r2SCAN predicts that Ca4MgNb3N8 (R-3m, no. 166) has an unscreened free-carrier plasma energy ħω_p of 3.19 eV, a smallest principal Drude plasma energy ħω_p of 2.95 eV, a lowest plasmon excitation energy of 1.05 eV, an optical transparency window width ΔE above the plasmon of 0.00 eV, an opaque-surface solar absorptance α_sol of 69 % and a fraction of daylight transmitted by a 10-nm-thick film of 58 %.
r2SCAN gives Ti2VRh5 (Pbam, no. 55) an unscreened free-carrier plasma energy ħω_p of 2.95 eV, a smallest principal Drude plasma energy ħω_p of 2.77 eV, a lowest plasmon excitation energy of 10.91 eV, an opaque-surface solar absorptance α_sol of 39 %, a fraction of daylight transmitted by a 10-nm-thick film of 12 % and a width of the hyperbolic frequency range of 0.00 eV.
r2SCAN+rVV10 gives La3PSe2 (P-3m1, no. 164) an unscreened free-carrier plasma energy ħω_p of 4.76 eV, a lowest plasmon excitation energy of 1.68 eV, an optical transparency window width ΔE above the plasmon of 0.00 eV, an opaque-surface solar absorptance α_sol of 54 %, a fraction of daylight transmitted by a 10-nm-thick film of 76 % and a width of the hyperbolic frequency range of 0.00 eV.
r2SCAN predicts that Zr2Cu (I4/mmm) has an unscreened free-carrier plasma energy ħω_p of 3.89 eV, a smallest principal Drude plasma energy ħω_p of 3.49 eV, a lowest plasmon excitation energy of 15.58 eV, a LSPR quality factor −ε′/ε″ (λ = 633 nm) of 0.00, an opaque-surface solar absorptance α_sol of 39 % and a fraction of daylight transmitted by a 10-nm-thick film of 18 %.
r2SCAN gives Zr2CoZn3 (R-3m) an unscreened free-carrier plasma energy ħω_p of 3.84 eV, a smallest principal Drude plasma energy ħω_p of 3.60 eV, a lowest plasmon excitation energy of 15.10 eV, a LSPR quality factor −ε′/ε″ (λ = 633 nm) of 0.31, an opaque-surface solar absorptance α_sol of 41 % and a fraction of daylight transmitted by a 10-nm-thick film of 27 %.
r2SCAN predicts that Ba2CaLa (P4mm, no. 99) has an unscreened free-carrier plasma energy ħω_p of 1.20 eV, a lowest plasmon excitation energy of 7.67 eV, a LSPR quality factor −ε′/ε″ (λ = 633 nm) of 0.48, an opaque-surface solar absorptance α_sol of 42 %, a fraction of daylight transmitted by a 10-nm-thick film of 43 % and a width of the hyperbolic frequency range of 0.00 eV.
r2SCAN gives YRuRh2C (P4/mmm, no. 123) an unscreened free-carrier plasma energy ħω_p of 3.91 eV, a smallest principal Drude plasma energy ħω_p of 3.64 eV, a lowest plasmon excitation energy of 11.92 eV, an opaque-surface solar absorptance α_sol of 48 %, a fraction of daylight transmitted by a 10-nm-thick film of 21 % and a width of the hyperbolic frequency range of 0.00 eV.
r2SCAN predicts that Y5Cu4In (P4/mmm, no. 123) has an unscreened free-carrier plasma energy ħω_p of 4.21 eV, a smallest principal Drude plasma energy ħω_p of 3.68 eV, a lowest plasmon excitation energy of 12.12 eV, a LSPR quality factor −ε′/ε″ (λ = 633 nm) of 0.10, an opaque-surface solar absorptance α_sol of 44 % and a fraction of daylight transmitted by a 10-nm-thick film of 38 %.
r2SCAN predicts that TaNi2Pt (I-4m2, no. 119) has an unscreened free-carrier plasma energy ħω_p of 4.29 eV, a smallest principal Drude plasma energy ħω_p of 4.23 eV, a lowest plasmon excitation energy of 15.63 eV, an interband absorption edge of 0.47 eV, an opaque-surface solar absorptance α_sol of 46 % and a fraction of daylight transmitted by a 10-nm-thick film of 13 %.
r2SCAN+rVV10 gives SrCoP (P4/nmm) an unscreened free-carrier plasma energy ħω_p of 2.90 eV, a smallest principal Drude plasma energy ħω_p of 2.10 eV, a lowest plasmon excitation energy of 14.13 eV, a LSPR quality factor −ε′/ε″ (λ = 633 nm) of 0.17, an opaque-surface solar absorptance α_sol of 48 % and a fraction of daylight transmitted by a 10-nm-thick film of 45 %.
r2SCAN gives La2Ni3AuSn4 (P-4m2, no. 115) an unscreened free-carrier plasma energy ħω_p of 4.46 eV, a smallest principal Drude plasma energy ħω_p of 3.99 eV, a lowest plasmon excitation energy of 13.69 eV, a LSPR quality factor −ε′/ε″ (λ = 633 nm) of 0.04, an opaque-surface solar absorptance α_sol of 45 % and a fraction of daylight transmitted by a 10-nm-thick film of 33 %.
r2SCAN predicts that Mg2Ru5SiP2 (P4/mbm, no. 127) has an unscreened free-carrier plasma energy ħω_p of 3.54 eV, a smallest principal Drude plasma energy ħω_p of 2.83 eV, a lowest plasmon excitation energy of 22.20 eV, an opaque-surface solar absorptance α_sol of 51 %, a fraction of daylight transmitted by a 10-nm-thick film of 30 % and a width of the hyperbolic frequency range of 0.00 eV.